Computed values

AlPS4 (I222, #23) by HSE06@PBE => calculated band gap 3.4 eV